We ran PBE0-D3(BJ)//ωB97X-D3(BJ) on the gas-phase ligand exchange Ni(CH2CHCH2)Cp + AlH(CH3)2 → NiHCp + Al(CH2CHCH2)(CH3)2 (remark: not checked against measurements; spin-contaminated) and found that its 298 K enthalpy of the transition structure for elementary step 1 of 2 on the singlet PES relative to infinitely separated reactants is -2.9 kJ/mol. We ran PW6B95-D3(BJ)//ωB97X-D3(BJ) on the oxidative addition reaction MoCl4 + SiH4 → MoH(SiH3)Cl4 in the gas phase (remark: the same calculation in ωB97M-V missed its lab check on activation energies; part of the path wasn't followed, so the barrier may be higher) and found that its enthalpy change from the separated reactants to the singlet activated complex at 298 K is 120.8 kJ/mol. We ran r2SCAN-D4//ωB97X-D3(BJ) on the gas-phase ligand-exchange reaction BBr3 + BH3 → BHBr2 + BH2Br (remark: not checked against measurements) and found that its 298 K enthalpy of the transition structure for elementary step 1 of 2 on the singlet PES relative to infinitely separated reactants is -17.2 kJ/mol. We ran PW6B95-D3(BJ)//ωB97X-D3(BJ) on the gas-phase ligand exchange Pt(acac)2 + Al(CH3)3 → Pt(acac)(CH3) + Al(acac)(CH3)2 (acac: acetylacetonate) (remark: not checked against measurements; DFT didn't confirm the whole path; part of the path wasn't followed, so the barrier may be higher) and found that its enthalpy change from the separated reactants to the singlet activated complex at 298 K is -19.9 kJ/mol. When the gas-phase addition MoOCl4 + BCl3 → Mo(BCl2O)Cl5 is calculated with PW6B95-D3(BJ)//ωB97X-D3(BJ) (remark: not checked against measurements), the 298 K enthalpy of the transition structure for elementary step 2 of 2 on the singlet PES relative to infinitely separated reactants is 28.6 kJ/mol. When the gas-phase ligand exchange NiCp2 + AlH3 → NiHCp + AlH2Cp is calculated with PW6B95-D3(BJ)//ωB97X-D3(BJ) (remark: not checked against measurements), the enthalpy of the activated complex at 298 K relative to the separated-reactant asymptote (triplet route, elementary step 1 of 2) is -5.9 kJ/mol. We ran r2SCAN-D4//ωB97X-D3(BJ) on the gas-phase ligand-exchange reaction MoO2F2 + AlH(CH3)2 → MoH(O)2F + Al(CH3)2F (remark: not checked against measurements) and found that its 298 K enthalpy of the transition structure for elementary step 2 of 2 on the singlet PES relative to infinitely separated reactants is -108.8 kJ/mol. When the gas-phase protolysis RhCl(PF3)2 + N2H4 → Rh(NH2NH)(PF3)2 + HCl is calculated with PW6B95-D3(BJ)//ωB97X-D3(BJ) (remark: the same calculation in ωB97M-V missed its lab check on activation energies), the 298 K enthalpy of the transition structure for elementary step 1 of 2 on the singlet PES relative to infinitely separated reactants is -51.2 kJ/mol.